Computed values

formula & symmetry & theory & net spin moment [μ_B/atom] \\
\hline
ZnGaPS & R3m, no. 160 & HSEsol & 0.00 \\